Computed values

When a Zn dopant on an In site adjacent to the In vacancy in c-In2O3 (-1 charge state, spin-1/2, at In sites with 6 and 6 O neighbors at average distances of 2.18 and 2.19 Å respectively, near-C1 symmetry) is calculated with PBEsol on HSE06 geometries, the net unpaired spin on all indium atoms combined is 0.00 electrons, the net unpaired spin on all oxygen atoms combined is 1.00 electrons and the net unpaired spin on all zinc atoms combined is 0.00 electrons.